DFT results

- wurtzite InP: a fit to the RPA's screening (on r2SCAN's bands) inverse screening length 1.19 Å⁻¹
- Mg2ZrO4 in C2/m: a fit to the RPA's screening (on r2SCAN's bands) inverse screening length 1.35 Å⁻¹
- Mg3Hg2Se5 in I-4m2: a fit to the RPA's screening (on r2SCAN's bands) inverse screening length 1.14 Å⁻¹
- ZnIn2SnO6 in R3: a fit to the RPA's screening (on r2SCAN's bands) inverse screening length 1.44 Å⁻¹
- ordered Mg0.25Zn0.75Te in I-42m, tetragonal: a fit to the RPA's screening (on r2SCAN's bands) inverse screening length 1.15 Å⁻¹
- CdGaAsS in R3m, rhombohedral: a fit to the RPA's screening (on r2SCAN's bands) inverse screening length 1.20 Å⁻¹
- AgCuAl2Te4 in I-4, tetragonal: a fit to the RPA's screening (on r2SCAN's bands) inverse screening length 1.17 Å⁻¹
- RbSm(CO3)2 in C2/c, monoclinic: a fit to the RPA's screening (on r2SCAN's bands) inverse screening length 1.38 Å⁻¹